Ir4Sb3AsS4 (R3)
functional: rSCAN
remark: doubtful: it includes the strain energy of another functional's geometry
energy of mixing from IrSbS and IrAsS in the P213 structure: 23.62 meV/atom

rhombohedral Ir4SbAs3S4 (R3)
functional: rSCAN
remark: doubtful: it includes the strain energy of another functional's geometry
energy of mixing from IrSbS and IrAsS in the P213 structure: 26.20 meV/atom